Calculated properties

Task: estimate the ωB97M-V/C-PCM//B3LYP-D4 result for the transformation of H₂O plus Si(OH)₃(AsH₂) into Si(OH)₄ plus AsH₃ under aqueous conditions (1 molar in pure water, molecules treated as undissociated, explicit solvent omitted) (remark: checked against only a few measurements).
Answer: Gibbs free energy change for the reaction at 25 °C -97.0 kJ mol⁻¹

Q: What does LC-ωPBE-D3(BJ)/SMD//B3LYP-D4 give for the formation of SiF₂(NH₂)(OP(O)(OH)₂) and NH₃ from SiF₂(NH₂)₂ and H₃PO₄ in water (1 molar in pure water, molecules treated as undissociated, explicit solvent omitted) (remark: checked against only a few measurements)?
A: The Gibbs free energy change for the reaction at 25 °C is -22.9 kJ mol⁻¹.

Q: What does PBE0-D3(BJ)/SMD//B3LYP-D4 give for the transformation of Si(OH)₂(OSiH₃)(CH₂CH₂CH₂NH₂) plus H₂O into Si(OH)₃(CH₂CH₂CH₂NH₂) plus SiH₃(OH) under aqueous conditions (1 molar in pure water, molecules treated as undissociated, explicit solvent omitted) (remark: checked against only a few measurements)?
A: The Gibbs free energy change for the reaction at 25 °C is 9.8 kJ mol⁻¹.

Q: What does ωB97M-V/C-PCM//B3LYP-D4 give for the transformation of H₂O plus Zr(OH)₃(NH₂) into NH₃ plus Zr(OH)₄ under aqueous conditions (1 molar in pure water, molecules treated as undissociated, explicit solvent omitted) (remark: checked against only a few measurements)?
A: The Gibbs free energy change for the reaction at 25 °C is -80.5 kJ mol⁻¹.

Q: What does PBE0-D3(BJ)/SMD//B3LYP-D4 give for the aqueous reaction CH3COOH + Ga(OH)2(OGa(OH)2(H2O))(H2O) → Ga(OH)2(OC(O)(CH3))(H2O) + Ga(OH)3(H2O) (undissociated molecules at 1 mol/L in pure water, no explicit solvent) (remark: checked against only a few measurements)?
A: The Gibbs free energy change for the reaction at 25 °C is 24.6 kJ mol⁻¹.

Task: estimate the ωB97M-V/SMD//B3LYP-D4 result for the aqueous reaction between HF and the [SiH₂(BH₃)(SiH₂OH)]⁻ anion yielding SiH₂F(OH) and [SiH₃(BH₃)]⁻ (1 molar in pure water, molecules treated as undissociated, explicit solvent omitted) (remark: ωB97M-V favors borates' fluorination far too much, to judge by measurements; the continuum hydrates HF too weakly; continuum solvation is poor at so high a charge).
Answer: Gibbs free energy change for the reaction at 25 °C -147.7 kJ mol⁻¹ and electronic energy change of the reaction -141.1 kJ mol⁻¹

Task: estimate the r2SCAN-D4/SMD//B3LYP-D4 result for the aqueous reaction Si(OH)2(NH2)(NHSiH3) + H3PO4 → SiH3(NH2) + Si(OH)2(NH2)(OP(O)(OH)2) (undissociated molecules at 1 mol/L in pure water, no explicit solvent) (remark: checked against only a few measurements).
Answer: Gibbs free energy change for the reaction at 25 °C -50.0 kJ mol⁻¹

Task: estimate the ωB97M-V/SMD//B3LYP-D4 result for the transformation of H₂O plus Si(OH)(GeH₃)(SiH₃)₂ into Si(OH)₂(SiH₃)₂ plus GeH₄ under aqueous conditions (1 molar in pure water, molecules treated as undissociated, explicit solvent omitted) (remark: checked against only a few measurements).
Answer: Gibbs free energy change for the reaction at 25 °C -83.2 kJ mol⁻¹ and electronic energy change of the reaction -66.4 kJ mol⁻¹